HfZrTiMnAl3 (P3m1)
functional: SCAN
remark: doubtful
density of states within about 0.4 eV of the Fermi level: 0.547 states/eV per atom
spin polarisation near the Fermi level: 27.01 %
largest spin moment on one atom: 3.331 μB